Computed values

monoclinic ZrO2, substitutional C impurity at the O site complexed with a substitutional C impurity at the O site, charge +4, at a 3-fold site of O, C1 symmetry, local vibrational mode: the highest of 3, shared by the defect's C and C / HSE06 at r2SCAN's lattice (remark: its lab check passed, but had no case like this) / mode frequency (harmonic): 1578 1/cm
HfZrO4 (Pc), Ta on Hf's site, polar orthorhombic phase, Hf and Zr in alternate (001) planes, charge +1, atom: Zr with 7 O at 2.08 to 2.26 Å, 3.7 Å from the defect / HSE06 ΔSCF on r2SCAN geometries (remark: such values missed their lab check, which had only other elements) / Zr 3d core-level shift (CLS) referenced to the ideal bulk crystal: 0.23 eV
amorphous mixed oxide of indium, gallium and zinc in the atomic proportions 5:1:3, O atom (bonded to 2 In and 2 Zn; 3.51 Å from the defect) at an O vacancy (charge 0; the missing O was bonded to 3 In and 1 Zn; nearest metals In at 1.7 Å, In at 1.9 Å, Zn at 2.2 Å, In at 2.7 Å and In at 3.5 Å) / r²SCAN (remark: such values missed their lab check; a learned potential made the glass) / C_Q(¹⁷O): -3.37 MHz / EFG tensor asymmetry: 0.81
Cu/Cu(100), single adatom at a close-packed step with alternating Cu and Al edge atoms / RPBE (remark: the same calculation in r2SCAN+rVV10 missed its lab check on barriers; the added element's arrangement is assumed) / activation energy for adatom hopping on the upper terrace: 0.511 eV / diffusion barrier for hopping along the lower step edge: 0.239 eV / hopping barrier for interlayer transport down the step, measured from the upper-edge site: 0.513 eV / E_ES (hopping), descent saddle relative to terrace saddle: -0.062 eV / step-down diffusion barrier via atomic exchange, relative to the upper-edge site: 0.538 eV / additional step-edge barrier for exchange descent, taken as descent saddle energy minus terrace saddle energy: -0.037 eV
heavily fluorine-doped SnO2 (P42/mnm) with 1.56% oxygen-site substitution (8.6×10²⁰ cm⁻³), neutral dopants on a regular lattice, r2SCAN cell of the dopant-free crystal, SOC off / LAK on r2SCAN geometries (remark: not checked against measurements) / change in VBM energy due to doping, with the host atom cores as reference: -0.030 eV / remaining spectral weight at the top of the valence band: 97 % / F character at the top of the valence band: 0.1 % / shift of the conduction band minimum on doping, referenced to the host atomic cores: -0.086 eV / retained spectral weight at the conduction band minimum (CBM): 99 % / F share of the CB edge: 0.4 %
reaction Al(CH3CH(CH3)O)(N(CH3)2)* → Al(N(CH3)2)* + CH3CH(CH3)O* on Al-terminated γ-TiAl(110) / RPBE//rev-vdW-DF2 (remark: this method puts whole depositions too far uphill) / ΔE_rxn (species adsorbed separately): 0.59 eV
amorphous mixed oxide of indium, gallium and zinc in the atomic proportions 1:3:2, O atom (bonded to 2 Ga and 1 Zn at 1.86 to 1.90 Å), defect-free, melt-quenched sample 3 / r²SCAN (remark: such values missed their lab check; a learned potential made the glass) / C_Q(¹⁷O): 6.15 MHz / EFG tensor asymmetry: 0.48
appearance of Cl⁺ from gaseous CH2Cl2 under electron impact (co-products: CH2Cl + 2 e⁻) / ωB97M-V//ωB97X-D3(BJ) / minimum energy thermochemically required for the reaction at 0 K: 16.35 eV
amorphous indium-zinc oxide (2:1 In:Zn), Zn atom (neighbours O at 1.94, 2.01, 2.02 and 2.07 Å; H at 1.72 Å; nearest metal Zn at 2.99 Å; 1.72 Å from the defect) at interstitial H (charge 0; as H on metal; nearest metals Zn at 1.7 Å, Zn at 2.4 Å, In at 2.8 Å, In at 3.1 Å and Zn at 3.2 Å) / LAK on r2SCAN geometries (remark: a learned potential made the glass; the structure isn't a minimum in HSE06; the isotropic part lacks core polarization; this form is never the stable one in HSE06) / isotropic HFCC of ⁶⁷Zn: -31.4 MHz / ⁶⁷Zn HFC tensor principal value of least magnitude: -11.5 MHz / principal ⁶⁷Zn HFCC (middle in magnitude): -34.8 MHz / ⁶⁷Zn hyperfine principal value (largest in magnitude): -47.9 MHz
reaction Ru(Me-amd)* → Ru* + Me-amd* on Ru/Si-terminated CsCl-type RuSi(110), Me-amd: N,N'-dimethylacetamidinate / rev-vdW-DF2 (remark: this method missed its lab check) / energy barrier for the surface reaction from the adsorbed initial state: 0.66 eV
gas-phase dissociative ionization e⁻ + GaCl(NEt2) → GaCl⁺ + NEt2 + 2 e⁻ / ωB97M-V//ωB97X-D3(BJ) (remark: not checked against measurements) / minimum energy thermochemically required for the reaction at 0 K: 10.65 eV
Hf0.5Zr0.5O2/SiO2/Si(001), Si atom (bonded to 4 O at 1.62 to 1.64 Å; 2.4 Å into the amorphous SiO2 from the Si/SiO2 interface at the channel's lower face) in a stack / HSE06 ΔSCF (remark: atoms' shifts narrowly missed their lab check; one small model of the interface; the frozen core made Si's shifts 12% too large in test molecules; includes this model's interface dipole) / Si 2p chemical shift from the average binding energy in the bulk-like region of the elemental Si: 3.88 eV